Simulation summary

Q: What does PBEsol ΔSCF on r²SCAN+rVV10 geometries give for a surface Zr atom (bonded to 6 O; 1.8 Å below the adsorbate-free surface's top heavy atom) beside intact adsorbed GaEt3 on ZrO₂(1̄11) (monoclinic, hydroxylated, bridging OH at 4.5 nm⁻²) (coverage 0.75 per nm²) (remark: its lab check passed, but had no case like this; its calibration, in a metal, may not carry over; a bond of the surface opens; less sure for a transition metal in a compound)?
A: The core-level Zr 3d5/2 binding energy (from the vacuum level of the adsorbate-free surface, calibrated to one measured line) is 185.78 eV.